Computed values

Within LDA, Pb₂Ca in R-3m, No. 166 is found to have a bulk modulus B_0 of 39 GPa.
Within PBEsol, Ni₂NbMg in Fm-3m, No. 225 is found to have a bulk modulus B_0 of 161 GPa.
PdSiS in Pca2₁, No. 29 was studied in PET-OMat-S (machine-learned potential), where its bulk modulus B_0 equals 115 GPa.
hexagonal close-packed argon was studied in vdW-DF3-opt2, where its bulk modulus B_0 equals 4 GPa. In the lab, Ar (fcc, Fm-3m) shows a bulk modulus of 2.7 GPa.